Calculated properties

With r²SCAN+rVV10, we obtain for Ni substituting for Pt next to a Se vacancy in free-standing monolayer 1T-PtSe2 (remark: depends on the cell's size; not checked against measurements) a binding energy (positive if they attract) (between neutral defects) of 0.28 eV.

With RPBE, we obtain for Si–vacancy pair on the W sublattice in tetragonal WSi2 (tungsten silicide) in I4/mmm (remark: not checked against measurements; may not be converged with the cell's size) a binding energy (positive if they attract) (W vacancy and Si on W's site) of 0.36 eV.

With r²SCAN+rVV10, we obtain for substitutional Zn at the B site with an adjacent H adatom in a freestanding h-BN monolayer (remark: depends on the cell's size; not checked against measurements) a binding energy (positive if they attract) (between neutral defects) of 4.01 eV.

Calculations on Ni_W with adjacent adsorbed H in monolayer 2H-WSe2 without substrate with HSE06 (remark: not checked against measurements) yield a binding energy (positive if they attract) (between neutral defects) of 2.24 eV.